Calculated properties

gaseous AlCl3(AsH3) (name: (arsine)trichloroaluminium) was studied in ωB97X-D3(BJ), where its zero-point vibrational energy equals 0.821 eV, its smallest harmonic wavenumber equals 60 1/cm and its highest harmonic vibrational frequency equals 2368 1/cm. gaseous SiF3Br (name: bromotrifluorosilane) was studied in ωB97X-D3(BJ), where its zero-point vibrational energy equals 0.293 eV, its smallest harmonic wavenumber equals 193 1/cm and its highest harmonic vibrational frequency equals 1004 1/cm. Within ωB97X-D3(BJ), gaseous c-C4F7⁻ (singlet, anion of: heptafluorocyclobutyl radical) is found to have a zero-point vibrational energy of 1.113 eV. Within ωB97X-D3(BJ), gaseous SiH3(NMe2)⁺ (doublet, cation of: (dimethylamino)silane) is found to have a zero-point vibrational energy of 2.896 eV. Within ωB97X-D3(BJ), gaseous Si(CF3)⁻ (triplet, anion of: (trifluoromethyl)silicon) is found to have a zero-point vibrational energy of 0.349 eV, a smallest harmonic wavenumber of 239 1/cm and a highest harmonic vibrational frequency of 1113 1/cm. gaseous NHEt (name: ethylaminyl radical) was studied in ωB97X-D3(BJ), where its zero-point vibrational energy equals 2.130 eV. gaseous Ta(NH2) (name: amidotantalum) was studied in ωB97X-D3(BJ), where its zero-point vibrational energy equals 0.652 eV. gaseous ScCl3(SMe2)⁻ (doublet, anion of: trichloro(dimethyl sulfide)scandium) was studied in ωB97X-D3(BJ), where its zero-point vibrational energy equals 2.202 eV. gaseous NMe2⁺ (triplet, cation of: dimethylaminyl radical) was studied in ωB97X-D3(BJ) (remark: a ground state's spin is unsure; the ion is taken intact, though it has a lower isomer), where its zero-point vibrational energy equals 2.068 eV. Within ωB97X-D3(BJ), gaseous MoOBr2 (name: dibromooxomolybdenum) is found to have a zero-point vibrational energy of 0.129 eV. Within ωB97X-D3(BJ), gaseous C2F5⁺ (singlet, cation of: pentafluoroethyl radical) is found to have a zero-point vibrational energy of 0.716 eV, a smallest harmonic wavenumber of 34 1/cm and a highest harmonic vibrational frequency of 1641 1/cm. Within ωB97X-D3(BJ), gaseous PFBr⁺ (singlet, cation of: bromofluorophosphorus) is found to have a zero-point vibrational energy of 0.113 eV. Within ωB97X-D3(BJ), gaseous PtBr(CO)2⁺ (singlet, cation of: bromodicarbonylplatinum) is found to have a zero-point vibrational energy of 0.484 eV, a smallest harmonic wavenumber of 51 1/cm and a highest harmonic vibrational frequency of 2332 1/cm. Within ωB97X-D3(BJ), gaseous BOF⁻ (doublet, anion of: fluorooxoboron) (remark: the ion is at best metastable) is found to have a zero-point vibrational energy of 0.185 eV. Within ωB97X-D3(BJ), gaseous GeCl2(NH2)⁻ (singlet, anion of: amidodichlorogermanium) is found to have a zero-point vibrational energy of 0.748 eV, a smallest harmonic wavenumber of 107 1/cm and a highest harmonic vibrational frequency of 3604 1/cm. gaseous TaF (name: tantalum monofluoride) was studied in ωB97X-D3(BJ), where its zero-point vibrational energy equals 0.042 eV and its vibrational wavenumber in the harmonic approximation equals 676 1/cm. Within ωB97X-D3(BJ), gaseous TeOF3⁺ (triplet, cation of: trifluorooxotellurium) (remark: a ground state's spin is unsure) is found to have a zero-point vibrational energy of 0.211 eV, a smallest harmonic wavenumber of 96 1/cm and a highest harmonic vibrational frequency of 766 1/cm. gaseous SnH(NMe2)⁺ (doublet, cation of: (dimethylamido)hydridotin) was studied in ωB97X-D3(BJ), where its zero-point vibrational energy equals 2.336 eV. Within ωB97X-D3(BJ), gaseous AsH2(tBu) (name: (tert-butyl)arsine) is found to have a zero-point vibrational energy of 3.767 eV. gaseous NbF⁺ (quartet, cation of: niobium monofluoride) was studied in ωB97X-D3(BJ), where its zero-point vibrational energy equals 0.038 eV and its vibrational wavenumber in the harmonic approximation equals 618 1/cm. Within ωB97X-D3(BJ), gaseous SiH2(NEt2)⁺ (singlet, cation of: (diethylamido)dihydridosilicon) is found to have a zero-point vibrational energy of 4.313 eV. Within ωB97X-D3(BJ), gaseous AlCl2(NC4H8)⁻ (doublet, anion of: dichloro(pyrrolidino)aluminium) is found to have a zero-point vibrational energy of 3.319 eV. Within ωB97X-D3(BJ), gaseous Mg(OEt)2⁻ (doublet, anion of: diethoxomagnesium) is found to have a zero-point vibrational energy of 3.761 eV. gaseous TiPhCl3⁺ (doublet, cation of: trichloro(phenyl)titanium) was studied in ωB97X-D3(BJ), where its zero-point vibrational energy equals 2.547 eV. Within ωB97X-D3(BJ), gaseous PCl⁻ (doublet, anion of: phosphorus monochloride) is found to have a zero-point vibrational energy of 0.026 eV and a vibrational wavenumber in the harmonic approximation of 425 1/cm. gaseous RhF(CO)2⁻ (doublet, anion of: dicarbonylfluororhodium) was studied in ωB97X-D3(BJ), where its zero-point vibrational energy equals 0.451 eV, its smallest harmonic wavenumber equals 51 1/cm and its highest harmonic vibrational frequency equals 2017 1/cm. gaseous BH2(OH2)⁻ (singlet, in loosely held pieces, anion of: aquadihydridoboron) was studied in ωB97X-D3(BJ), where its zero-point vibrational energy equals 0.934 eV, its smallest harmonic wavenumber equals 122 1/cm and its highest harmonic vibrational frequency equals 4061 1/cm. gaseous GeHMe⁺ (doublet, cation of: hydrido(methyl)germanium) was studied in ωB97X-D3(BJ), where its zero-point vibrational energy equals 1.135 eV, its smallest harmonic wavenumber equals 134 1/cm and its highest harmonic vibrational frequency equals 3203 1/cm. gaseous TeO2F2⁺ (doublet, cation of: difluorodioxotellurium) was studied in ωB97X-D3(BJ), where its zero-point vibrational energy equals 0.259 eV, its smallest harmonic wavenumber equals 151 1/cm and its highest harmonic vibrational frequency equals 948 1/cm. gaseous Cu(acac)(OH2) (name: (acetylacetonato)(aqua)copper) was studied in ωB97X-D3(BJ), where its zero-point vibrational energy equals 3.758 eV. gaseous NClBr2⁻ (doublet, anion of: dibromochloroamine) was studied in ωB97X-D3(BJ), where its zero-point vibrational energy equals 0.117 eV. Within ωB97X-D3(BJ), gaseous Ru(CO)3(PH3)⁺ (doublet, cation of: tricarbonyl(phosphine)ruthenium) is found to have a zero-point vibrational energy of 1.455 eV.